Simulation summary

We ran DFT (LDA) on polar orthorhombic ZrO2 with Si substituting for 6.25% of the cations ((001)-oriented film at -2% epitaxial strain, biaxial, one Zr30Si2O64 special quasirandom structure, uniform switching through the t-phase) (remark: not checked against measurements) and found that its barrier height for polarization switching is 29.5 meV per formula unit, its relative energy of the reversed state (initial state = 0, dopants not redistributed) is 12.7 meV per formula unit and its half of the polarisation reversal 2P_s along the c-axis is 52.2 μC cm⁻². When polar orthorhombic HfO2 with Te substituting for 3.12% of the cations (zero stress, single Hf31TeO64 SQS, homogeneous polarization switching via the tetragonal phase) is calculated with DFT (r2SCAN) (remark: not checked against measurements), the barrier height for polarization switching is 93.9 meV per formula unit, the relative energy of the reversed state (initial state = 0, dopants not redistributed) is 0.1 meV per formula unit and the half of the polarisation reversal 2P_s along the c-axis is 49.9 μC cm⁻². We ran DFT-PBEsol on wurtzite-structure Al0.67Sc0.33N with 8.33% of its cation sites occupied by Y (+2% biaxially strained (0001) film, disorder represented by a single Al28Sc16Y4N48 SQS, concerted polarization flip through the flat-layered hexagonal structure) (remark: not checked against measurements) and found that its barrier height for polarization switching is 81.8 meV per formula unit and its relative energy of the reversed state (initial state = 0, dopants not redistributed) is 3.2 meV per formula unit. We ran HSE06 on r2SCAN+rVV10 geometries on vacancy-compensated Mg-doped Pca2₁ Hf0.5Zr0.5O2, Mg on 3.12% of cation sites and vacancies on 1.56% of O sites (biaxially strained (-2%) (111) film, single Zr16Hf15MgO63 SQS, coherent polarization reversal by exchange of the polar and nonpolar spacer layers) (remark: not checked against measurements) and found that its barrier height for polarization switching is 40.3 meV per formula unit. When zirconium-doped Pca2_1 HfO2 (75% of cation sites) with the dopants filling neighbouring cation planes perpendicular to the polar c axis successively (stress-free Zr24Hf8O64 supercell, uniform polarization switching with interchange of the polar and nonpolar layers) is calculated with HSE06 on r2SCAN+rVV10 geometries (remark: not checked against measurements; may be too low, as this method's own top may lie elsewhere; another path to the same state is lower), the barrier height for polarization switching is 50.4 meV per formula unit. We ran HSE06 on r2SCAN+rVV10 geometries on vacancy-compensated Y-doped Pca2₁ ZrO2, Y on 6.25% of cation sites and vacancies on 1.56% of O sites (biaxially strained (-1%) (111) film, single Zr30Y2O63 SQS, coherent polarization reversal by exchange of the polar and nonpolar spacer layers) (remark: not checked against measurements) and found that its barrier height for polarization switching is 32.6 meV per formula unit. We ran DFT (r2SCAN) on polar orthorhombic ZrO2 with C substituting for 3.12% of the cations (fully relaxed, one Zr31CO64 SQS, lowest unconstrained polarization switching pathway found for 32 f.u.) (remark: not checked against measurements) and found that its barrier height for polarization switching is 58.8 meV per formula unit. When vacancy-compensated In-doped Pca2₁ HfO2, In on 6.25% of cation sites and vacancies on 1.56% of O sites (fully relaxed, one Hf30In2O63 SQS, lowest unconstrained polarization switching pathway found for 32 f.u.) is calculated with r2SCAN+rVV10 (remark: not checked against measurements), the barrier height for polarization switching is 58.3 meV per formula unit. We ran DFT-PBEsol on polar orthorhombic (Pca21) Hf0.5Zr0.5O2 with Gd on 3.12% of the cation sites and Ta on 3.12% of the cation sites (zero pressure, single Hf15Zr15GdTaO64 SQS realization, uniform (no nucleation or domain walls) switching via Pbcm with through-plane O displacement past the cations) (remark: not checked against measurements) and found that its barrier height for polarization switching is 148.6 meV per formula unit, its relative energy of the reversed state (initial state = 0, dopants not redistributed) is 0.7 meV per formula unit and its half of the polarisation reversal 2P_s along the c-axis is 67.0 μC cm⁻². We ran DFT (r2SCAN) on vacancy-compensated Al-doped Pca2₁ ZrO2, Al on 6.25% of cation sites and vacancies on 1.56% of O sites ((001) thin film, in-plane biaxial strain -3%, one Zr30Al2O63 quasirandom supercell, homogeneous ferroelectric switching along the Pbcm path in which O²⁻ penetrates the cation planes) (remark: not checked against measurements) and found that its barrier height for polarization switching is 106.5 meV per formula unit, its relative energy of the reversed state (initial state = 0, dopants not redistributed) is 17.1 meV per formula unit and its half of the polarisation reversal 2P_s along the c-axis is 66.3 μC cm⁻². We ran HSE06 on r2SCAN+rVV10 geometries on polar orthorhombic HfO2 with Te substituting for 12.5% of the cations (zero pressure, single Hf28Te4O64 SQS realization, uniform (no nucleation or domain walls) switching via Pbcm with through-plane O displacement past the cations) (remark: not checked against measurements) and found that its barrier height for polarization switching is 198.5 meV per formula unit. We ran DFT (r2SCAN) on cation-deficient wurtzite AlN with 4.17% of cation sites vacant to compensate Ge on 12.5% of cation sites (zero stress, single Al40Ge6N48 SQS, homogeneous polarization switching via the nonpolar h-BN-like phase) (remark: not checked against measurements) and found that its barrier height for polarization switching is 236.9 meV per formula unit, its relative energy of the reversed state (initial state = 0, dopants not redistributed) is 9.8 meV per formula unit and its half of the polarisation reversal 2P_s along the c-axis is 134.7 μC cm⁻². When vacancy-compensated B-doped Pca2₁ HfO2, B on 6.25% of cation sites and vacancies on 1.56% of O sites (fully relaxed, one Hf30B2O63 SQS, lowest unconstrained polarization switching pathway found for 32 f.u.) is calculated with DFT (r2SCAN) (remark: not checked against measurements), the barrier height for polarization switching is 64.8 meV per formula unit. When wurtzite-structure AlN with 16.7% of its cation sites occupied by B (-1% biaxially strained (0001) film, disorder represented by a single Al40B8N48 SQS, concerted polarization flip through the flat-layered hexagonal structure) is calculated with DFT (r2SCAN) (remark: not checked against measurements), the barrier height for polarization switching is 394.5 meV per formula unit and the relative energy of the reversed state (initial state = 0, dopants not redistributed) is 1.4 meV per formula unit. We ran DFT-PBEsol on wurtzite Al0.75Sc0.25N with Ga on 16.7% of the cation sites ((0001) film at +2% biaxial strain, one quasi-random Al28Sc12Ga8N48 cell, lowest unconstrained path found for polarization reversal in 48 formula units) (remark: not checked against measurements) and found that its barrier height for polarization switching is 60.5 meV per formula unit. We ran HSE06 on r2SCAN+rVV10 geometries on wurtzite-structure Al0.67Sc0.33N with 8.33% of its cation sites occupied by Ga ((0001)-oriented film at +2% biaxial strain, single Al28Sc16Ga4N48 special quasirandom structure, lowest unconstrained polarization-switching path found for 48 formula units) (remark: not checked against measurements) and found that its barrier height for polarization switching is 56.4 meV per formula unit. We ran HSE06 on r2SCAN+rVV10 geometries on polar orthorhombic Hf0.5Zr0.5O2 with Ge substituting for 6.25% of the cations ((111) thin film, in-plane biaxial strain 0%, one Hf15Zr15Ge2O64 quasirandom supercell, homogeneous ferroelectric switching along the Pbcm path in which O²⁻ penetrates the cation planes) (remark: not checked against measurements) and found that its barrier height for polarization switching is 200.2 meV per formula unit. When wurtzite GaN with La on 16.7% of the cation sites ((0001) film at 0% biaxial strain, one quasi-random Ga40La8N48 cell, lowest unconstrained path found for polarization reversal in 48 formula units) is calculated with HSE06 on r2SCAN+rVV10 geometries (remark: not checked against measurements), the barrier height for polarization switching is 57.7 meV per formula unit. When ZnO in the B4 (wurtzite) structure ((0001) thin film, -2% epitaxial strain, lowest unconstrained path found for ferroelectric switching of 48 f.u.) is calculated with r2SCAN+rVV10 (remark: not checked against measurements), the barrier height for polarization switching is 80.5 meV per formula unit. When cation-deficient wurtzite ZnO with 2.08% of cation sites vacant to compensate In on 4.17% of cation sites (zero stress, single Zn45In2O48 SQS, homogeneous polarization switching via the nonpolar h-BN-like phase) is calculated with HSE06 on r2SCAN+rVV10 geometries (remark: not checked against measurements), the barrier height for polarization switching is 105.6 meV per formula unit. We ran r2SCAN+rVV10 on polar Pca2₁ orthorhombic HfO2 ((001) thin film, 0% epitaxial strain, lowest unconstrained path found for ferroelectric switching of 32 f.u.) (remark: not checked against measurements) and found that its barrier height for polarization switching is 38.2 meV per formula unit. When wurtzite GaN with Zn on 25% of the cation sites and Hf on 25% of the cation sites (stress-free, one quasi-random Ga24Zn12Hf12N48 cell, lowest unconstrained path found for polarization reversal in 48 formula units) is calculated with r2SCAN+rVV10 (remark: not checked against measurements), the barrier height for polarization switching is 77.1 meV per formula unit. We ran r2SCAN+rVV10 on polar orthorhombic ZrO2 with Ce substituting for 6.25% of the cations (biaxially strained (-1%) (001) film, single Zr30Ce2O64 SQS, coherent polarization reversal by exchange of the polar and nonpolar spacer layers) (remark: not checked against measurements) and found that its barrier height for polarization switching is 33.5 meV per formula unit, its relative energy of the reversed state (initial state = 0, dopants not redistributed) is 0.0 meV per formula unit and its half of the polarisation reversal 2P_s along the c-axis is 54.1 μC cm⁻². When vacancy-compensated Ga-doped Pca2₁ HfO2, Ga on 18.8% of cation sites and vacancies on 4.69% of O sites (zero pressure, single Hf26Ga6O61 SQS realization, uniform (no nucleation or domain walls) switching via Pbcm with through-plane O displacement past the cations) is calculated with r2SCAN+rVV10 (remark: not checked against measurements), the barrier height for polarization switching is 169.2 meV per formula unit, the relative energy of the reversed state (initial state = 0, dopants not redistributed) is 6.7 meV per formula unit and the half of the polarisation reversal 2P_s along the c-axis is 83.2 μC cm⁻². We ran DFT (r2SCAN) on wurtzite-structure Al0.67Sc0.33N with 16.7% of its cation sites occupied by Ga ((0001)-oriented film at -2% biaxial strain, single Al24Sc16Ga8N48 special quasirandom structure, lowest unconstrained polarization-switching path found for 48 formula units) (remark: not checked against measurements) and found that its barrier height for polarization switching is 72.7 meV per formula unit. When wurtzite Al0.67Sc0.33N with 12.5% Zn on the cation sublattice compensated by V_N on 4.17% of N sites (zero stress, single Al26Sc16Zn6N46 SQS, homogeneous polarization switching via the nonpolar h-BN-like phase) is calculated with r2SCAN+rVV10 (remark: not checked against measurements), the barrier height for polarization switching is 46.8 meV per formula unit and the relative energy of the reversed state (initial state = 0, dopants not redistributed) is 23.4 meV per formula unit. When polar orthorhombic (Pca21) Hf0.5Zr0.5O2 with Si on 3.12% of the cation sites (stress-free, one quasi-random Zr16Hf15SiO64 cell, uniform polarization reversal with oxygen crossing the cation planes, through Pbcm) is calculated with DFT (r2SCAN) (remark: not checked against measurements), the barrier height for polarization switching is 171.3 meV per formula unit, the relative energy of the reversed state (initial state = 0, dopants not redistributed) is 0.4 meV per formula unit and the half of the polarisation reversal 2P_s along the c-axis is 73.2 μC cm⁻². When polar orthorhombic HfO2 with Si substituting for 6.25% of the cations ((001)-oriented film at -3% biaxial strain, single Hf30Si2O64 special quasirandom structure, lowest unconstrained polarization-switching path found for 32 formula units) is calculated with DFT-PBEsol (remark: not checked against measurements), the barrier height for polarization switching is 24.4 meV per formula unit. We ran DFT-PBEsol on Ca and Ti co-doped wurtzite GaN (12.5% and 12.5% of cation sites, respectively) (zero stress, single Ga36Ca6Ti6N48 SQS, homogeneous polarization switching via the nonpolar h-BN-like phase) (remark: not checked against measurements) and found that its barrier height for polarization switching is 277.2 meV per formula unit, its relative energy of the reversed state (initial state = 0, dopants not redistributed) is -2.4 meV per formula unit and its half of the polarisation reversal 2P_s along the c-axis is 124.1 μC cm⁻². When cation-deficient wurtzite Al0.67Sc0.33N with 4.17% of cation sites vacant to compensate Ti on 12.5% of cation sites (zero stress, single Al24Sc16Ti6N48 SQS, homogeneous polarization switching via the nonpolar h-BN-like phase) is calculated with DFT (r2SCAN) (remark: not checked against measurements), the barrier height for polarization switching is 23.8 meV per formula unit, the relative energy of the reversed state (initial state = 0, dopants not redistributed) is 3.3 meV per formula unit and the half of the polarisation reversal 2P_s along the c-axis is 82.0 μC cm⁻². When polar orthorhombic (Pca21) ZrO2 with N on 3.12% of the anion sites and compensating vacancies on 1.56% of the O sites (stress-free, Zr32O61N2 cell, lowest unconstrained path found for polarization reversal in 32 formula units) is calculated with HSE06 on r2SCAN+rVV10 geometries (remark: not checked against measurements; its saddle is one of uniform reversal), the barrier height for polarization switching is 30.9 meV per formula unit. We ran HSE06 on r2SCAN+rVV10 geometries on polar orthorhombic Hf0.5Zr0.5O2 with Ti substituting for 6.25% of the cations ((001) thin film, in-plane biaxial strain -2%, one Hf15Zr15Ti2O64 quasirandom supercell, homogeneous ferroelectric switching along the Pbcm path in which O²⁻ penetrates the cation planes) (remark: not checked against measurements) and found that its barrier height for polarization switching is 140.5 meV per formula unit.